Simulation summary

r2SCAN+rVV10//rev-vdW-DF2 predicts that the reaction SiH3N(CH3)2* → SiH2N(CH3)2* + H* on Si-terminated IrSi(011) (axes b < a < c) precovered with 7.6 Si per nm² (1.57 nm² cell) (remark: the same calculation in rev-vdW-DF2 missed its lab check on clean surfaces' barriers; the clean surface's value is doubtful) has a transition-state destabilization relative to the clean surface, both energies referenced to the gas (positive = less stable) of 0.82 eV.

optB88-vdW//rev-vdW-DF2 gives the reaction SiH3CH3* → CH3* + SiH3* on Si-terminated NbSi2(10-12) precovered with 16.9 Nb per nm² (1.53 nm² cell) (remark: the same calculation in rev-vdW-DF2 missed its lab check on clean surfaces' barriers; the surface itself rearranges; the layer rearranges into a lower form than its reference; the layer is metastable; the clean surface was searched harder than the layer; only an estimate, as no saddle converged) a transition-state destabilization relative to the clean surface, both energies referenced to the gas (positive = less stable) of -2.21 eV.